DFT results

one Au atom on free-standing monolayer 1H-TaS2 with one S vacancy in the upper face | r²SCAN+rVV10 on rev-vdW-DF2 geometries (remark: this method missed its lab check; noisy, as this method makes the sheet falsely magnetic) | E$_{bind}$ at the most favourable binding site, free-atom reference, positive when bound 3.89 eV | transition-state energy for penetration relative to the free atom 0.44 eV | energy of the most strongly bound site measured from the adatom state on the pristine sheet -2.18 eV | transition-state energy of through-layer migration, adatom on the pristine layer as reference 2.15 eV
Au (single atom) / free-standing pristine 1L 1T-PtSe$_2$ | r²SCAN+rVV10 (remark: this method missed its lab check) | E$_{bind}$ at the most favourable binding site, free-atom reference, positive when bound 1.54 eV | transition-state energy for penetration relative to the free atom 0.80 eV | most favourable site energy per Au atom relative to bulk Au 2.28 eV | energy of the penetration transition state referenced to bulk Au 4.62 eV